First-principles data

[HISS] tetragonal SrTiO3, cadmium on the titanium site, total magnetic moment 1 μB for q = +1 and 0 μB for q = 0, metastable configuration at q = 0 (remark: depends on the cell's size; may include a distortion of the host itself; such values missed their lab check): accepting-mode phonon energy ħΩ for charge state +1, along the +1/0 configuration coordinate = 31 meV, Franck–Condon relaxation energy in charge state 0 after a vertical transition from charge state +1 = 1.68 eV, dimensionless Huang–Rhys coupling constant S for the defect relaxing in charge state 0 from its charge +1 geometry = 49, accepting-mode phonon energy ħΩ for charge state 0, along the +1/0 configuration coordinate = 30 meV, PL FWHM (0 K, electron capture, initial charge +1) = 0.63 eV
[HSE06] monoclinic HfO2 in P21/c, Lu on Hf's site next to Lu on Hf's site, net spin 1 μB at charge -1 and 0 μB at charge -2, in a metastable form at charge -2 (remark: one charge is never the lowest (negative U); the pair isn't bound at some charges; such values missed their lab check): accepting-mode phonon energy ħΩ for charge state -1, along the -1/-2 configuration coordinate = 25 meV, Franck–Condon relaxation energy in charge state -2 after a vertical transition from charge state -1 = 1.26 eV, dimensionless Huang–Rhys coupling constant S for the defect relaxing in charge state -2 from its charge -1 geometry = 39, accepting-mode phonon energy ħΩ for charge state -2, along the -1/-2 configuration coordinate = 28 meV, PL FWHM (0 K, electron capture, initial charge -1) = 0.53 eV